Simulation summary

* diffusion of rhenium along the Σ5 (210)[001] symmetrical tilt grain boundary in body-centered cubic molybdenum: GGA-PBEsol (remark: the same calculation in r2SCAN missed its lab check; may depend on the cell's width) energy of the Re–vacancy complex on Mo sites above the most stable Re configuration there 0.56 eV